Calculated properties

r²SCAN+rVV10 gives cadmium-doped wurtzite ZnS (16.7% of cation sites) (zero stress, single Zn40Cd8S48 SQS, monodomain state) (remark: not checked against measurements) a piezoelectric constant d33 of 3.3 pm/V, a piezoelectric constant d31 of -2.0 pm/V, a piezoelectric constant d15 of -5.9 pm/V and a piezoelectric constant d33,f of a clamped film (along c) of 1.97 pm/V.